DFT results

MgBiO3 (R-3, rhombohedral) (biaxial ε∥ = +2%, (10-10) plane) was studied in hybrid DFT (HSE06), where its lowest optical phonon at the zone centre (negative if imaginary) equals 94.26 cm⁻¹.
Within WC, MgLa2TiO6 (C2/m, monoclinic) is found to have a theoretical smallest direct gap of 3.418 eV.